Crystal  Space group  Method  Result
Tl$_{2}$CdSe$_{4}$  I$\bar{4}$, #82  r2SCAN+rVV10 shifted to the HSE06 gap  computed E$_{onset}$ − E$_{g}$ 0.04 eV; E$_{onset}$ (direct absorption, α = 10/μm) 2.05 eV; direct contribution to the absorption coefficient at 589 nm 11 per μm; limiting efficiency of a 0.5-micrometre-thick solar cell based on the direct absorption spectrum 28.5 %
NaPuH$_{2}$Br$_{8}$  P$\bar{1}$, #2  r2SCAN+rVV10  mean Bader effective charge Q$_{B}$ of Na 0.87 e; mean Bader effective charge Q$_{B}$ of Pu 2.04 e; mean Bader effective charge Q$_{B}$ of H 0.19 e; mean Bader effective charge Q$_{B}$ of Br -0.41 e